monoclinic Ti3Rh2Pt2 in C2/m, No. 12, substitutional aluminum impurity at the platinum site, on 1 of 8 sublattice sites / r²SCAN+rVV10 / substitution energy 0.56 eV
NaVO2F2 in P21, Ta substituting for V, 1 in 4 / r2SCAN meta-GGA / substitution energy -1.85 eV
SrSnO3 in C2221, Cl substituting for O (site 1 of 4), 1 in 24 / SevenNet-l3i5 (machine-learned potential) / substitution energy 2.07 eV
Hf3Si2 in P4/mbm, Mg substituting for Hf (4-fold site), 1 in 24 / r2SCAN meta-GGA / substitution energy 1.18 eV
hexagonal SiO2 in P6322, No. 182, substitutional zinc impurity at the silicon site, on 1 of 12 sublattice sites / SevenNet-0 (machine-learned potential) / substitution energy 8.74 eV
MgIrAgIn in F-43m, Pt substituting for Ag, 1 in 8 / HSE06 hybrid DFT (remark: doubtful: it includes the strain energy of another functional's geometry) / substitution energy -1.35 eV
tetragonal CoAg2Al2 in I4mm, No. 107, substitutional cadmium impurity at the aluminum site (12-fold site), on 1 of 10 sublattice sites / TM (remark: doubtful: it includes the strain energy of another functional's geometry) / substitution energy 0.05 eV
tetragonal CrTi3C2N2 in P4mm, No. 99, substitutional phosphorus impurity at the carbon site (next to 1 Cr and 5 Ti), on 1 of 8 sublattice sites / MACE-MPA-0 (machine-learned potential) / substitution energy 1.37 eV
BaPd2Al in R-3m, Pb substituting for Al, 1 in 8 / PET-OMat-S (machine-learned potential) / substitution energy 0.98 eV
hexagonal Ba4Ta2O9 in P63/m, No. 176, substitutional rubidium impurity at the barium site (site 3 of 3), on 1 of 8 sublattice sites / HSE06 hybrid DFT / substitution energy 4.68 eV
orthorhombic Rb2AuBi in Cmcm, No. 63, substitutional manganese impurity at the gold site, on 1 of 8 sublattice sites / BEEF-vdW (remark: doubtful: it includes the strain energy of another functional's geometry) / substitution energy 1.57 eV
YAsO in Cm, F substituting for O, 1 in 10 / r2SCAN meta-GGA (remark: doubtful: it includes the strain energy of another functional's geometry) / substitution energy -0.02 eV
tetragonal YAgCu in I4mm, No. 107, substitutional scandium impurity at the yttrium site, on 1 of 9 sublattice sites / r2SCAN meta-GGA / substitution energy 0.03 eV
scheelite-type YVO4 in I41/a, No. 88, substitutional lithium impurity at the vanadium site, on 1 of 8 sublattice sites / DFT (PBEsol) / substitution energy 10.76 eV
ZnSnSb2 in I-42d, In substituting for Sn, 1 in 8 / MACE-MPA-0 (machine-learned potential) / substitution energy -0.08 eV
vysotskite (PdS), substitutional magnesium impurity at the palladium site (site 2 of 3), on 1 of 16 sublattice sites / optB88-vdW (remark: doubtful: it includes the strain energy of another functional's geometry) / substitution energy -1.49 eV